Relaxed structures from a DFT study of these cases:
- an O vacancy with added F near the interface of amorphous HfO2 on amorphous Al2O3
- an O vacancy near the interface of amorphous HfO2 on amorphous Al2O3

They can include metastable forms and reference structures, such as a clean host or a free molecule. Learned potentials proposed many of the starting structures, and made any amorphous part.

A periodic cell (Al52FHf40O158, net moment 1 μB), relaxed in r2SCAN:
251
Lattice="11 0 0 0 11 0 0 0 23.3476" pbc="T T T"
O 0.731 4.533 0.155
Hf 0.032 6.557 0.263
Hf 1.189 9.518 0.301
Hf 4.669 2.239 0.403
O 2.386 0.177 0.496
O 9.612 3.089 0.542
O 3.891 5.417 0.529
O 6.94 7.228 0.547
Hf 8.135 1.766 0.797
O 8.783 10.852 0.953
O 9.821 8.049 1.111
Hf 7.955 8.913 1.055
Hf 4.498 10.023 1.058
O 4.373 7.798 1.431
O 1.388 7.682 1.475
O 0.895 1.927 1.627
O 7.46 4.996 1.585
O 6.32 9.896 1.839
Hf 5.431 5.805 1.919
O 4.367 1.042 1.975
O 5.04 3.64 1.979
Hf 0.014 3.755 2.118
O 10.2 5.679 2.103
O 0.611 9.982 2.247
O 7.005 1.511 2.533
O 3.188 9.839 2.58
Hf 2.106 0.626 2.715
O 1.665 4.318 2.973
Hf 10.658 8.248 2.981
O 8.475 9.045 3.091
Hf 2.896 7.894 3.156
Hf 8.413 5.344 3.337
O 3.901 6.175 3.336
O 6.705 6.683 3.367
Hf 5.237 2.375 3.53
O 9.554 3.567 3.557
Hf 7.329 10.725 3.639
O 1.17 7.115 3.947
O 9.131 0.702 4.034
O 3.359 1.645 4.068
O 7.015 3.828 4.104
O 9.44 7.014 4.276
O 1.051 0.735 4.417
Hf 2.689 4.899 4.504
O 6.023 9.418 4.517
O 4.518 4.023 4.629
Hf 7.536 7.907 4.84
Hf 8.438 2.429 4.876
O 3.267 8.746 4.941
O 10.886 9.023 4.911
O 6.557 1.325 5.033
Hf 10.432 10.878 5.446
O 8.415 9.801 5.525
O 1.869 3.362 5.568
O 7.66 5.914 5.566
Hf 2.42 1.362 5.927
Hf 6.093 4.543 5.872
Hf 0.068 7.136 5.872
O 1.768 5.915 6.079
O 4.221 7.197 6.142
O 10.016 1.901 6.171
O 10.338 5.201 6.189
Hf 4.81 9.196 6.239
O 4.165 0.309 6.25
O 7.853 3.485 6.537
O 6.698 8.225 6.673
O 1.293 10.889 6.714
O 5.074 3.106 6.957
Hf 0.846 4.151 7.15
F 3.797 5.064 7.238
O 1.131 8.1 7.345
Hf 5.708 1.272 7.408
Hf 8.623 5.287 7.407
O 9.433 7.299 7.539
Hf 7.857 9.715 7.498
O 9.937 10.455 7.49
O 7.763 0.812 7.622
Hf 2.859 6.969 7.744
O 1.645 2.328 7.814
O 6.479 5.264 7.782
O 5.85 10.231 7.886
O 3.654 8.851 8.053
Hf 9.546 1.631 8.156
O 10.072 3.733 8.282
Hf 0.761 9.886 8.356
O 1.469 5.507 8.502
O 3.999 0.995 8.806
Hf 5.067 4.228 8.812
O 6.128 2.439 9.098
O -0.001 0.768 9.396
O 8.626 5.585 9.425
O 4.159 6.084 9.423
O 8.409 9.27 9.382
Hf 4.301 10.073 9.556
Hf 2.25 1.777 9.69
O 3.232 3.644 9.661
Hf 9.482 7.455 9.772
O 2.163 10.478 9.773
O 0.068 8.711 9.915
O 8.951 2.223 10.001
O 2.303 7.417 10.141
O 5.774 8.552 10.127
Hf 2.177 5.326 10.379
O 0.844 3.751 10.523
Hf 9.632 4.097 10.494
O 5.872 0.021 10.6
O 5.601 4.088 10.885
Hf 5.576 1.958 10.966
O 10.629 6.088 10.968
Hf 4.493 7.293 11.025
Hf 7.305 9.646 11.061
Hf 10.194 0.897 11.339
O 3.677 1.605 11.326
Hf 1.546 8.972 11.435
O 3.647 9.139 11.375
O 8.453 7.867 11.453
O 1.27 1.472 11.642
O 8.262 0.343 11.786
O 8.26 4.501 11.99
O 10.179 2.782 12.137
Al 6.532 4.848 12.107
O 3.233 5.944 12.088
O 6.164 6.581 12.076
O 10.949 10.137 12.135
Al 0.886 3.216 12.245
Al 10.771 6.321 12.734
Al 2.717 1.243 12.796
O 6.469 2.123 12.763
O 1.126 7.505 12.88
Al 7.558 7.375 12.964
O 6.964 9.127 13.011
O 0.695 4.832 13.08
O 2.105 10.471 13.25
Al 8.111 1.359 13.355
O 2.239 2.947 13.399
O 9.105 6.355 13.552
O 4.233 0.664 13.685
O 9.829 0.777 13.687
Al 2.727 6.617 13.676
O 6.613 4.633 13.875
Al 0.317 10.688 13.902
Al 8.401 4.577 13.977
O 3.554 8.199 13.991
Al 5.623 1.546 14.238
O 8.639 2.844 14.302
Al 3.578 10.025 14.274
O 4.372 5.873 14.509
O 7.028 0.484 14.554
Al 1.533 4.114 14.7
O 6.767 7.337 14.74
Al 6.852 9.713 14.682
O 0.871 1.224 14.889
Al 10.227 2.15 14.916
Al 4.907 7.541 15.022
Al 5.394 4.621 15.135
O 1.937 5.859 15.12
O 10.835 3.852 15.338
O 5.179 9.51 15.279
O 10.812 9.67 15.259
O 5.224 2.823 15.403
O 8.23 9.191 15.66
O 8.423 5.229 15.793
O 3.042 10.797 15.799
Al 8.206 7.317 15.894
O 2.388 3.206 16.015
Al 2.177 1.346 16.064
O 9.976 7.1 16.226
O 9.657 1.235 16.32
Al 9.325 10.436 16.384
Al 10.24 5.209 16.452
Al 0.037 8.479 16.552
O 4.291 7.367 16.682
O 5.833 4.901 16.886
Al 2.253 6.282 16.853
Al 4.32 10.31 17.016
Al 5.496 2.412 17.174
O 1.61 7.948 17.194
O 5.281 0.736 17.302
Al 7.619 4.689 17.326
O 7.242 2.868 17.383
O 0.694 5.549 17.41
O 7.348 7.156 17.473
O 8.004 0.015 17.6
Al 8.527 1.686 17.559
O 10.325 9.714 17.689
O 2.428 1.554 17.774
Al 2.5 3.397 17.807
Al 5.607 7.625 17.807
O 9.553 4.38 17.926
O 3.158 5.192 17.933
O 5.513 9.344 18.018
O 2.954 10.086 18.241
O 4.367 3.163 18.399
Al 4.869 4.98 18.451
Al 2.092 8.687 18.728
Al 6.864 10.263 18.666
O 1.119 3.577 18.971
O 9.192 2.034 19.125
Al 0.105 5.094 19.082
O 7.599 5.149 19.068
O 5.296 6.588 19.16
Al 8.031 6.979 19.239
Al 2.632 0.526 19.28
Al 10.627 10.381 19.33
O 7.68 8.869 19.436
O 9.759 6.855 19.491
O 0.813 0.635 19.584
Al 8.78 3.827 19.56
O 0.653 8.995 19.718
O 3.016 7.925 19.998
O 6.672 0.432 20.05
O 1.081 6.233 20.11
Al 0.926 2.319 20.196
O 5.293 4.435 20.246
O 2.691 2.027 20.3
Al 3.922 3.235 20.42
Al 8.264 1.252 20.485
Al 10.983 7.574 20.503
O 9.41 10.768 20.513
O 10.189 4.238 20.561
O 3.711 10.671 20.585
O 7.728 3.005 20.721
Al 5.768 6.072 20.919
Al 2.675 6.325 20.86
O 7.281 6.995 20.944
Al 7.245 8.731 21.137
Al 3.961 8.923 21.146
Al 5.27 0.298 21.231
O 2.955 4.559 21.199
O 5.015 2.24 21.436
O 5.653 9.385 21.43
Al 6.366 3.455 21.629
O 4.387 6.962 21.693
O 0.432 2.451 21.912
O 8.404 1.14 22.243
O 0.115 8.093 22.217
O 6.444 5.072 22.322
Al 10.329 3.882 22.362
O 8.332 9.239 22.389
Al 9.395 10.688 22.382
O 2.036 6.423 22.599
O 9.42 5.544 22.757
O 3.168 8.922 22.847
O 0.11 10.96 22.807
O 5.149 0.343 23.016
Al 2.524 4.577 22.977
Al 1.294 1.536 23.235
O 6.594 2.723 23.3
O 2.798 2.806 23.264
Al 7.737 5.751 23.305
Al 3.563 7.12 23.312

A periodic cell (Al52FHf40O158, net moment 1 μB), relaxed in r2SCAN:
251
Lattice="11 0 0 0 11 0 0 0 23.3476" pbc="T T T"
O 6.588 2.686 0.025
O 0.703 4.496 0.111
Al 3.388 7.131 0.112
Hf 10.982 6.538 0.21
Hf 1.187 9.53 0.288
Hf 4.661 2.219 0.437
O 2.426 0.181 0.467
O 9.616 3.004 0.506
O 3.783 5.44 0.64
O 6.985 7.217 0.638
Hf 8.141 1.713 0.853
Hf 4.445 10.014 1.024
O 8.87 10.827 0.996
O 1.384 7.67 1.211
Hf 8.024 8.927 1.158
O 9.832 7.988 1.319
O 4.429 7.77 1.518
O 0.931 1.878 1.594
O 7.519 4.969 1.593
O 6.305 9.987 1.72
Hf 5.519 5.784 1.841
O 4.361 1.016 2.005
O 5.064 3.691 2.024
Hf 0.034 3.674 2.071
O 10.25 5.554 2.06
O 0.601 9.996 2.176
O 3.068 9.78 2.544
Hf 2.225 0.668 2.681
O 7.071 1.544 2.703
O 1.699 4.317 2.888
Hf 0.156 8.13 2.962
Hf 8.555 5.284 3.338
O 8.083 9.107 3.261
O 9.524 3.399 3.478
O 6.789 6.497 3.478
O 4.34 6.128 3.644
O 1.824 7.117 3.611
Hf 3.624 8.097 3.575
Hf 5.264 2.55 3.668
Hf 6.888 10.69 3.696
O 3.436 1.715 4.095
O 9.636 7.029 4.088
O 5.134 9.463 4.084
O 7.014 3.915 4.268
O 1.162 0.848 4.369
Hf 2.571 5.123 4.394
O 8.834 0.398 4.488
O 0.085 9.028 4.796
Hf 8.404 2.364 4.93
O 4.458 4.025 4.854
Hf 7.68 7.905 4.853
O 6.366 1.456 5.172
Hf 5.889 5.485 5.389
Hf 10.691 10.95 5.354
O 1.881 3.519 5.484
O 7.96 5.904 5.55
O 3.331 8.131 5.598
O 6.951 9.8 5.627
O 1.518 6.079 5.939
O 5.944 7.479 5.914
Hf 2.53 1.558 5.988
O 10.237 1.943 6.024
O 10.238 5.087 6.043
Hf 10.632 7.191 6.051
O 4.147 0.243 6.216
Hf 4.881 9.315 6.203
O 8.957 8.473 6.288
F 4.011 5.722 6.702
O 1.383 10.986 6.723
O 8.189 3.15 6.774
O 4.311 2.885 6.939
Hf 0.801 4.234 7.017
Hf 5.683 1.251 7.273
O 6.397 5.011 7.328
O 0.954 8.264 7.321
Hf 8.561 5.051 7.395
Hf 7.986 9.87 7.438
O 9.926 10.64 7.358
Hf 2.635 7.198 7.485
O 7.753 0.855 7.57
O 1.621 2.425 7.769
O 9.775 6.773 7.86
O 5.888 10.208 7.89
Hf 9.501 1.814 7.979
O 3.795 8.776 8.016
O 10.165 3.826 8.332
O 1.675 5.51 8.316
Hf 0.683 10.031 8.373
Hf 5.059 4.283 8.661
O 3.994 0.989 8.768
O 6.065 2.512 8.863
O 0.003 0.863 9.325
O 8.339 9.149 9.259
O 8.356 5.457 9.445
O 4.265 6.05 9.39
O 3.315 3.625 9.508
Hf 4.311 10.066 9.525
Hf 2.222 1.83 9.637
O 2.157 10.485 9.715
Hf 9.458 7.354 9.794
O 8.9 2.238 9.908
O -0.001 8.738 9.876
O 2.278 7.412 10.018
O 5.778 8.567 10.116
Hf 2.297 5.333 10.22
O 5.885 0.045 10.527
O 0.977 3.784 10.486
Hf 9.558 4.09 10.464
O 5.67 4.096 10.733
Hf 5.545 1.992 10.802
O 10.536 6.037 10.953
Hf 4.511 7.287 10.976
Hf 7.314 9.638 11.017
Hf 10.198 0.916 11.261
O 3.671 1.67 11.282
O 3.615 9.121 11.315
Hf 1.51 8.951 11.377
O 8.42 7.882 11.46
O 1.269 1.481 11.584
O 8.273 0.336 11.714
O 10.193 2.797 12.035
O 8.245 4.481 11.998
Al 6.522 4.831 12.042
O 3.212 5.954 12.02
O 6.144 6.568 12.042
O 10.943 10.156 12.079
Al 0.9 3.25 12.193
O 6.423 2.122 12.633
Al 2.704 1.247 12.746
Al 10.738 6.295 12.721
O 1.093 7.488 12.81
Al 7.518 7.38 12.957
O 6.905 9.139 12.969
O 0.647 4.817 13.09
O 2.077 10.481 13.217
Al 8.092 1.367 13.276
O 2.21 2.933 13.383
O 9.074 6.354 13.535
O 4.204 0.661 13.641
O 9.817 0.797 13.63
Al 2.716 6.604 13.635
O 6.574 4.628 13.824
Al 8.365 4.579 13.948
Al 0.291 10.696 13.869
O 3.519 8.202 13.966
Al 5.593 1.577 14.14
O 8.616 2.842 14.239
Al 3.543 10.031 14.246
O 6.994 0.51 14.471
O 4.349 5.888 14.475
Al 6.818 9.743 14.639
Al 1.496 4.098 14.688
O 6.742 7.33 14.717
O 0.827 1.212 14.902
Al 10.187 2.138 14.902
Al 4.88 7.556 15.006
Al 5.372 4.634 15.101
O 1.92 5.851 15.09
O 10.782 9.662 15.229
O 5.2 2.834 15.339
O 10.803 3.831 15.338
O 5.156 9.513 15.253
O 8.19 9.202 15.622
O 8.394 5.217 15.773
O 3.012 10.784 15.777
Al 8.172 7.325 15.887
O 2.37 3.197 16.002
Al 2.154 1.335 16.054
O 9.945 7.099 16.215
O 9.577 1.22 16.291
Al 10.21 5.197 16.437
Al 9.296 10.419 16.371
Al 0.022 8.476 16.531
O 4.284 7.375 16.671
Al 2.23 6.267 16.83
O 5.814 4.896 16.861
Al 4.308 10.305 16.989
Al 5.461 2.418 17.116
O 5.238 0.749 17.236
O 1.589 7.933 17.184
O 7.207 2.848 17.336
Al 7.603 4.654 17.301
O 0.675 5.528 17.382
O 7.324 7.169 17.476
Al 8.462 1.648 17.553
O 7.98 10.967 17.618
O 10.312 9.713 17.673
O 2.436 1.544 17.763
Al 2.51 3.39 17.791
Al 5.584 7.63 17.813
O 9.534 4.36 17.912
O 3.159 5.19 17.908
O 5.508 9.354 18.018
O 2.945 10.065 18.225
O 4.375 3.169 18.397
Al 4.875 4.981 18.451
Al 2.084 8.665 18.724
Al 6.87 10.215 18.715
O 1.135 3.564 18.954
O 7.566 5.112 19.043
O 9.095 2.026 19.124
Al 0.101 5.064 19.056
O 5.29 6.59 19.18
Al 2.639 0.501 19.266
Al 7.978 6.938 19.256
Al 10.617 10.375 19.326
O 9.71 6.828 19.479
O 7.644 8.817 19.507
O 0.81 0.627 19.564
Al 8.764 3.817 19.562
O 0.634 8.978 19.705
O 3.01 7.908 20.002
O 6.648 0.427 20.056
O 1.067 6.229 20.064
Al 0.954 2.308 20.178
O 2.716 2.001 20.293
O 5.315 4.43 20.273
Al 3.942 3.222 20.423
Al 8.232 1.246 20.525
O 10.201 4.216 20.528
Al 10.943 7.551 20.468
O 9.395 10.768 20.518
O 3.707 10.627 20.585
O 7.785 3.037 20.838
Al 2.65 6.312 20.859
Al 5.695 6.064 20.989
O 7.251 6.925 21.009
Al 5.251 0.276 21.236
O 2.964 4.543 21.193
Al 7.236 8.671 21.218
Al 3.965 8.868 21.178
O 5.032 2.24 21.458
O 5.651 9.362 21.476
Al 6.37 3.45 21.696
O 4.329 6.958 21.765
O 0.442 2.432 21.881
O 10.986 8.064 22.179
O 8.309 1.05 22.288
Al 10.31 3.844 22.33
Al 9.392 10.655 22.387
O 6.334 5.063 22.451
O 1.979 6.382 22.548
O 8.334 9.196 22.457
O 9.374 5.482 22.717
O 0.117 10.967 22.757
O 3.172 8.911 22.883
O 5.087 0.347 23.009
Al 2.501 4.57 22.974
Al 1.301 1.508 23.194
O 2.81 2.805 23.265
Al 7.737 5.743 23.307

A periodic cell (Al52FHf40O158, charge +1), relaxed in r2SCAN:
251
Lattice="11 0 0 0 11 0 0 0 23.3476" pbc="T T T"
O 6.608 2.686 0.014
O 0.707 4.515 0.111
Al 3.386 7.16 0.111
Hf 10.979 6.555 0.217
Hf 1.194 9.554 0.293
Hf 4.67 2.238 0.428
O 2.434 0.202 0.469
O 9.625 3.014 0.508
O 3.781 5.473 0.645
O 6.973 7.22 0.641
Hf 8.153 1.72 0.855
Hf 4.443 10.037 1.023
O 8.879 10.825 0.992
O 1.378 7.693 1.216
Hf 8.011 8.938 1.167
O 9.817 7.996 1.327
O 4.424 7.823 1.502
O 0.941 1.896 1.6
O 7.527 4.981 1.599
O 6.302 10.012 1.734
Hf 5.517 5.815 1.835
O 4.368 1.048 2.003
O 5.089 3.705 1.974
Hf 0.035 3.688 2.071
O 10.254 5.568 2.068
O 0.596 10.017 2.181
O 3.059 9.819 2.545
Hf 2.247 0.711 2.698
O 7.108 1.556 2.708
O 1.709 4.324 2.879
Hf 0.137 8.155 2.967
Hf 8.559 5.29 3.342
O 8.07 9.118 3.273
O 9.532 3.406 3.481
O 6.788 6.494 3.49
O 4.324 6.209 3.595
O 1.804 7.151 3.616
Hf 3.606 8.137 3.576
Hf 5.279 2.59 3.651
Hf 6.882 10.711 3.715
O 3.479 1.718 4.123
O 9.623 7.041 4.096
O 5.118 9.495 4.108
O 7.028 3.916 4.277
O 1.195 0.868 4.389
Hf 2.587 5.145 4.368
O 8.854 0.407 4.507
O 4.46 4.104 4.695
O 0.064 9.05 4.808
Hf 8.404 2.371 4.924
Hf 7.668 7.91 4.862
O 6.37 1.453 5.161
Hf 5.877 5.48 5.385
Hf 10.714 10.978 5.352
O 1.922 3.534 5.487
O 7.946 5.909 5.568
O 3.321 8.133 5.606
O 6.949 9.803 5.647
O 1.489 6.078 5.918
O 5.924 7.476 5.911
Hf 2.604 1.609 6.025
O 10.264 1.976 6.042
O 10.205 5.075 6.03
Hf 10.61 7.187 6.047
Hf 4.887 9.306 6.226
O 4.155 0.235 6.277
O 8.939 8.459 6.313
F 3.976 5.679 6.646
O 1.427 0.012 6.755
O 8.175 3.139 6.779
O 4.353 2.839 7.017
Hf 0.766 4.204 6.977
Hf 5.667 1.279 7.281
O 6.367 5.023 7.348
O 0.939 8.26 7.312
Hf 8.529 5.041 7.399
Hf 2.622 7.171 7.45
O 9.95 10.638 7.355
Hf 7.992 9.871 7.456
O 7.759 0.85 7.595
O 1.635 2.428 7.793
O 9.766 6.753 7.863
O 5.898 10.179 7.931
Hf 9.506 1.802 7.974
O 3.781 8.74 8.024
O 10.141 3.82 8.333
O 1.636 5.477 8.284
Hf 0.727 10.031 8.342
Hf 4.951 4.174 8.547
O 4.053 0.956 8.918
O 6.098 2.527 8.894
O 0.041 0.839 9.331
O 4.115 6.069 9.307
O 8.396 9.155 9.286
O 8.358 5.457 9.472
Hf 4.348 9.996 9.539
O 3.244 3.625 9.576
Hf 2.223 1.789 9.668
Hf 9.419 7.301 9.795
O 2.176 10.438 9.759
O 8.945 2.202 9.926
O 1.997 7.446 9.912
O 0.021 8.688 9.905
O 5.851 8.508 10.104
Hf 2.187 5.315 10.199
O 0.901 3.761 10.493
Hf 9.575 4.064 10.467
O 5.586 4.105 10.747
O 5.849 10.984 10.652
Hf 5.495 1.966 10.778
O 10.562 6.02 10.944
Hf 4.679 7.129 10.927
Hf 7.344 9.631 11.044
O 3.625 8.88 11.229
Hf 10.195 0.925 11.255
O 3.637 1.695 11.332
Hf 1.514 8.958 11.403
O 8.448 7.866 11.485
O 1.252 1.472 11.613
O 8.279 0.331 11.724
O 3.168 6.045 11.934
O 8.262 4.437 12.006
O 6.225 6.489 12.048
O 10.184 2.785 12.074
Al 6.536 4.722 12.05
O 10.938 10.142 12.063
Al 0.889 3.241 12.213
O 6.412 2.137 12.615
Al 10.736 6.289 12.717
Al 2.688 1.255 12.78
O 1.079 7.491 12.821
Al 7.548 7.348 12.976
O 6.913 9.104 12.98
O 0.671 4.828 13.081
O 2.085 10.45 13.19
Al 8.088 1.366 13.273
O 2.206 2.943 13.396
O 9.087 6.324 13.538
O 9.813 0.774 13.637
Al 2.697 6.631 13.606
O 4.185 0.66 13.667
O 6.587 4.601 13.839
Al 0.285 10.683 13.87
Al 8.376 4.56 13.96
O 3.506 8.209 13.979
Al 5.584 1.585 14.124
O 8.614 2.823 14.256
Al 3.54 10.023 14.264
O 4.35 5.883 14.415
O 6.98 0.509 14.454
Al 6.817 9.746 14.636
Al 1.503 4.108 14.692
O 6.744 7.302 14.724
O 0.844 1.201 14.877
Al 10.192 2.128 14.897
Al 4.881 7.551 14.988
Al 5.367 4.632 15.09
O 1.938 5.86 15.083
O 10.786 9.653 15.228
O 5.185 2.834 15.333
O 10.803 3.834 15.325
O 5.157 9.505 15.254
O 8.189 9.198 15.615
O 8.402 5.208 15.777
O 2.995 10.768 15.788
Al 8.171 7.327 15.895
O 2.362 3.195 16.007
Al 2.153 1.333 16.054
O 9.945 7.099 16.216
O 9.598 1.214 16.295
Al 10.211 5.201 16.431
Al 9.296 10.415 16.368
Al 0.024 8.473 16.536
O 4.285 7.349 16.653
Al 2.249 6.279 16.823
O 5.809 4.894 16.851
Al 4.307 10.302 16.993
Al 5.458 2.423 17.108
O 5.221 0.755 17.23
O 1.595 7.937 17.186
O 7.208 2.844 17.324
Al 7.593 4.644 17.286
O 0.681 5.536 17.372
Al 8.466 1.645 17.546
O 7.325 7.169 17.478
O 7.97 10.968 17.599
O 10.31 9.712 17.672
O 2.437 1.544 17.765
Al 2.515 3.396 17.793
Al 5.582 7.625 17.803
O 9.545 4.362 17.916
O 3.159 5.192 17.903
O 5.511 9.35 18.009
O 2.949 10.069 18.233
O 4.374 3.171 18.39
Al 4.872 4.981 18.447
Al 2.081 8.668 18.731
Al 6.876 10.211 18.712
O 1.135 3.576 18.948
O 7.585 5.108 19.028
O 9.104 2.021 19.116
Al 0.103 5.087 19.061
O 5.292 6.589 19.171
Al 2.639 0.511 19.274
Al 7.989 6.947 19.252
Al 10.619 10.381 19.324
O 9.724 6.818 19.471
O 7.664 8.823 19.501
O 0.81 0.64 19.558
Al 8.779 3.807 19.561
O 0.634 8.985 19.706
O 6.655 0.433 20.044
O 3.019 7.919 19.997
O 1.077 6.244 20.062
Al 0.945 2.323 20.181
O 2.713 2.02 20.287
O 5.327 4.435 20.261
Al 3.947 3.234 20.43
Al 8.239 1.245 20.524
O 10.212 4.217 20.527
Al 10.944 7.558 20.474
O 9.398 10.766 20.517
O 3.708 10.646 20.58
O 7.792 3.036 20.828
Al 2.657 6.328 20.864
Al 5.695 6.071 20.992
O 7.253 6.929 20.992
Al 5.264 0.286 21.23
O 2.978 4.562 21.195
Al 7.24 8.676 21.212
Al 3.968 8.878 21.177
O 5.655 9.374 21.448
O 5.039 2.249 21.453
Al 6.384 3.454 21.694
O 4.335 6.974 21.764
O 0.449 2.444 21.885
O 10.975 8.075 22.181
O 8.322 1.053 22.286
Al 10.318 3.856 22.335
O 6.342 5.068 22.444
Al 9.397 10.652 22.392
O 1.979 6.404 22.547
O 8.325 9.2 22.461
O 9.376 5.492 22.716
O 0.122 10.979 22.755
O 3.167 8.934 22.869
O 5.098 0.354 23.002
Al 2.505 4.593 22.98
Al 1.312 1.529 23.201
O 2.818 2.826 23.262
Al 7.74 5.745 23.316
